Compound & System & Method & Result \\
\hline
alpha-gallium nitride & Rh interstitial defect, charge +1, spin 1, about C3v symmetry, nucleus: Ga with 4 N at 1.92 to 2.02 Å and 1 Rh at 2.60 Å, 2.6 Å from the atom with the most spin, mean of 3 alike & r2SCAN on HSE06 geometries & C$_{Q}$(⁶⁹Ga) -17.8 MHz; spin density integrated over the atom's Voronoi cell -0.004 electrons \\
monoclinic gallium oxide & Li replacing Ga paired with Li replacing Ga, charge -1, spin 1/2, on the Ga site with 4 O at a mean 1.84 Å and the Ga site with 4 O at a mean 1.84 Å, about C2 symmetry, nucleus: Ga with 6 O at 1.94 to 2.10 Å, 1.94 Å from the atom with the most spin, mean of 2 alike & HSE06 hybrid DFT & C$_{Q}$(⁶⁹Ga) 13.7 MHz; quadrupole asymmetry parameter 0.66; spin density integrated over the atom's Voronoi cell -0.003 electrons; atomic s spin population ρ$_{s}$ (PAW sphere) -0.003 electrons; local p-channel spin population (PAW-sphere projection) -0.004 electrons; d-orbital spin population in the atom's PAW sphere 0.001 electrons \\